Simulation summary

tetragonal Ta2Nb5Sn (#139) | DFT-r2SCAN | hyperbolic bandwidth 0.00 eV | average imaginary part of the interband relative permittivity (800–2500 nm) 52
orthorhombic Y2Zn2In (#65) | DFT-r2SCAN | hyperbolic bandwidth 0.00 eV | average imaginary part of the interband relative permittivity (800–2500 nm) 28